According to TASK, FeB-type HfSi (No. 62) (ε_biax = +1.5% in the (100) plane, all other strains zero) has a density of states within about 0.2 eV of the Fermi energy of 0.189 states/eV per atom.
At the r2SCAN meta-GGA level, NbIr3 (No. 221) (under 2 GPa pressure) shows a density of states within about 0.2 eV of the Fermi energy of 0.342 states/eV per atom and a mean carrier speed at the Fermi energy of 6.583 10⁵ m/s.
According to DFT-LDA, VSnS2Se2 (P-3m1) has a density of states within about 0.2 eV of the Fermi energy of 0.318 states/eV per atom, a spin polarization around the Fermi energy of 48.79 % and a highest spin magnetic moment among all atomic sites of 0.991 Bohr magnetons.
According to DFT-LDA, Pt2CuGa (No. 225) has a density of states within about 0.2 eV of the Fermi energy of 0.463 states/eV per atom and a mean carrier speed at the Fermi energy of 6.298 10⁵ m/s.
According to HSE06 hybrid DFT, NbMo2Se2Te4 (P3m1) has a density of states within about 0.2 eV of the Fermi energy of 0.397 states/eV per atom.
At the HSE06 hybrid DFT level, Ru2AlNi (No. 25) shows a density of states within about 0.2 eV of the Fermi energy of 0.385 states/eV per atom and a mean carrier speed at the Fermi energy of 5.093 10⁵ m/s.
At the MS-PBEl level, TiIrAs (No. 189) shows a density of states within about 0.2 eV of the Fermi energy of 0.719 states/eV per atom.
At the DFT-LDA level, Y2VPt3 (R-3m) shows a density of states within about 0.2 eV of the Fermi energy of 1.062 states/eV per atom, a spin polarization around the Fermi energy of 23.19 % and a highest spin magnetic moment among all atomic sites of 1.037 Bohr magnetons.
At the PBEsol+SOC level, Fe2Co (No. 139) (under 4 GPa pressure) shows a density of states within about 0.2 eV of the Fermi energy of 0.560 states/eV per atom, a highest spin magnetic moment among all atomic sites of 2.601 Bohr magnetons and a maximum on-site orbital magnetic moment (absolute value) of 0.068 Bohr magnetons.
At the DFT (PBEsol) level, AuSb (No. 11) shows a density of states within about 0.2 eV of the Fermi energy of 0.418 states/eV per atom, a mean carrier speed at the Fermi energy of 10.53 10⁵ m/s, a G_VRH of 24.91 GPa, a Hill-averaged Young's modulus of 69.21 GPa, a Poisson's ratio ν_H in the Hill approximation of 0.389 and a polycrystalline longitudinal sound velocity of 3.365 km/s.
According to r2SCAN+SOC, Mg2TaIn (P4/mmm) (on the lattice of Mg2HfIn) has a density of states within about 0.2 eV of the Fermi energy of 0.359 states/eV per atom and a mean carrier speed at the Fermi energy of 4.857 10⁵ m/s.
According to HISS, LaNiAl (No. 129) has a density of states within about 0.2 eV of the Fermi energy of 0.433 states/eV per atom.
At the WC level, Pt6AgSb (Fm-3m) (on the lattice of Pt6CuSb) shows a density of states within about 0.2 eV of the Fermi energy of 0.721 states/eV per atom.
According to BLYP, TiNiCuAl (F-43m) has a density of states within about 0.2 eV of the Fermi energy of 0.548 states/eV per atom and a mean carrier speed at the Fermi energy of 3.095 10⁵ m/s.
At the DFT (PBEsol) level, YZrCu2 (No. 38) shows a density of states within about 0.2 eV of the Fermi energy of 1.161 states/eV per atom, a mean carrier speed at the Fermi energy of 1.958 10⁵ m/s, a directionally averaged bare plasma frequency of 3.034 eV and a directionally averaged resistivity–mean free path product of 13.88 10⁻¹⁶ Ω m².
At the OFR2 level, CaZn2La (No. 225) shows a density of states within about 0.2 eV of the Fermi energy of 0.707 states/eV per atom.
At the r2SCAN meta-GGA level, LaAgSi (No. 109) (ε_biax = +2.4% in the (001) plane, all other strains zero) shows a density of states within about 0.2 eV of the Fermi energy of 0.674 states/eV per atom, an E_strain of 14.22 meV/atom and a ⟨σ_∥⟩ (tension positive) of 3.734 GPa.
According to MS1, GaInNAs (Pmn21) (-3% biaxial strain in the (001) plane, other dimensions held) has a density of states within about 0.2 eV of the Fermi energy of 0.018 states/eV per atom, an E_strain of 22.60 meV/atom and a ⟨σ_∥⟩ (tension positive) of -6.711 GPa.
At the optB88-vdW level, LaPdZnSi2 (No. 119) shows a density of states within about 0.2 eV of the Fermi energy of 0.250 states/eV per atom.
According to r2SCAN+SOC, PdAu2Sn4 (No. 166) (uniaxially strained by +2% along [0001]) has a density of states within about 0.2 eV of the Fermi energy of 0.400 states/eV per atom, an E_strain of 1.881 meV/atom and an applied uniaxial stress (σ > 0 for tension) of 1.377 GPa.
According to r2SCAN meta-GGA, Ti2Ru4RhAl3 (No. 99) has a density of states within about 0.2 eV of the Fermi energy of 0.443 states/eV per atom.
According to r2SCAN meta-GGA, TaCu3 (No. 123) has a density of states within about 0.2 eV of the Fermi energy of 0.595 states/eV per atom, a mean carrier speed at the Fermi energy of 5.136 10⁵ m/s, a directionally averaged bare plasma frequency of 6.232 eV, a free-carrier plasma energy in the ab plane of 6.828 eV, a c-axis unscreened plasma energy of 4.823 eV and a directionally averaged resistivity–mean free path product of 7.728 10⁻¹⁶ Ω m².
At the HSE06 hybrid DFT level, LaNiAl4Ge2 (No. 166) shows a density of states within about 0.2 eV of the Fermi energy of 0.171 states/eV per atom.
At the r2SCAN meta-GGA level, WPt3In2 (No. 123) (in the WNi3In2 lattice) shows a density of states within about 0.2 eV of the Fermi energy of 0.489 states/eV per atom.